formula	symmetry	case	theory	remark	result
PbTi2HfO6	Fm-3m	under 8 GPa	LAK	doubtful	total magnetic moment per atom 0.19 μB/atom
YbFCl	P4/nmm	under 12 GPa	GGA-PBEsol	doubtful: two programs disagree under PBEsol	V/N 13.6 Å³ per atom
C2H6Hg	P2_1/c	-	HSE06+D3(BJ)	doubtful	hole effective mass mh* harmonically averaged over directions 2.310 m_e
NbTiMoS6	P3m1	-	r2SCAN+D3(BJ)	-	DOS within ~0.2 eV of EF 0.428 states/eV per atom
FePd4Ni4	I4/mmm	under biaxial strain of -3% in the (110) plane	GGA-PBEsol	-	V/N 12.2 Å³ per atom
Au2Al2C3	R3m	-	LDA	-	DOS within ~0.2 eV of EF 0.411 states/eV per atom
Ti3VO8	C222	-	GGA-PBEsol	-	V/N 11.2 Å³ per atom
Cu4Zn2SiGeS8	C2	-	GGA-PBEsol	-	hole effective mass mh* harmonically averaged over directions 0.535 m_e